Calculated properties

formula  case  method  remark  Bader net atomic charge of the reacting W at the saddle point [e]  Bader net atomic charge of the reacting Si at the saddle point [e]  Bader net atomic charge of the reacting H at the saddle point [e]
clean (110) facet of W  reaction SiH2(NEt2)2 → SiH(NEt2)2* + H* (SiH2(NEt2)2 = bis(diethylamino)silane) at a full inhibitor layer of butanethiol (bound by BuSH → C4H9* + S* + ½ H2; 2.7 per nm²), 1.48 nm² supercell  r²SCAN+rVV10  the inhibitors move aside, over an unknown barrier  0.13  2.20  -0.48